Calculated properties

Hf2TiSe2Te4, neutral Ti antisite on the Te site (TiTe) (next to 3 Hf) in a sheet, 27-atom host supercell
functional: DFT (LDA)
density of states within about 0.4 eV of the Fermi energy: 0.604 states/eV per atom

Mg2LaSi2 (space group P4/mmm)
functional: DFT (r2SCAN)
lattice parameter a: 4.317 Å
unit-cell edge length c: 5.826 Å

Cd2SSe (space group I-42d), neutral He interstitial, 40-atom cell, from the pure elements
functional: DFT (r2SCAN)
E_f: 0.46 eV

Mg3Y3PtCuZn (space group #143), neutral Y antisite on the Mg site (YMg), supercell size: 27 atoms, reference: pure elements
functional: DFT (PBEsol)
E_f: 0.48 eV

V4O2HF7 (space group P1)
functional: PET-OMat-S (machine-learned potential)
volume: 12.4 A^3/atom

Nb4W3Mo4, slab cut parallel to the (110) plane, ~9 Å thick, indexed on the ordered crystal's axes, outermost W replaced by Ta
functional: HSEsol
density of states within about 0.2 eV of the Fermi energy: 0.610 states/eV per atom

AgC4N3 (space group #46), Au substitutional on Ag (AuAg), 1/6 substitution
functional: HSE06+D3(BJ)
computed largest Eg near the Fermi energy: 4.123 eV
computed energy gap between occupied and unoccupied states: 4.123 eV

Bi3Se3O (space group #176)
functional: DFT (PBEsol)
volume: 27.7 A^3/atom

Zr5In3, slab cut parallel to the (110) plane, thickness ≈ 8 Å, indexed as {101} in the underlying tetragonal cell
functional: hybrid DFT (HSE06)
density of states within about 0.2 eV of the Fermi energy: 0.858 states/eV per atom

In4PAs3 (11-20) surface (space group #166), film 9.9 angstroms in thickness
functional: hybrid DFT (HSE06)
remark: doubtful: it includes the strain energy of another functional's geometry
surface energy γ: 0.53 J/m^2

TaNbMo2C4 (space group Cm)
functional: DFT (PBEsol)
volume: 10.7 A^3/atom

RuIr2Co2, slab cut parallel to the (0001) plane, ~10 Å thick, indexed on the ordered crystal's axes, outermost Ir replaced by Ag
functional: hybrid DFT (HSE06)
net magnetization: 1.03 μB per atom

Ru2PtAl3 (space group #123)
functional: DFT (PBEsol)
incompressibility: 215 GPa

Cd4Zn3SeS6 (space group C2), middle pair
functional: hybrid DFT (HSE06)
lattice parameter a: 5.699 Å
b-axis length: 40.44 Å
unit-cell edge length c: 5.699 Å
minimum Se–Se separation: 5.785 Å

Zr2MnRh (110) surface (space group #123), film 9.0 angstroms in thickness
functional: DFT (r2SCAN)
net magnetization: 0.59 μB per atom

BaNiGa2 (space group #166)
functional: hybrid DFT (HSE06)
computed electronic band gap: 0.00 eV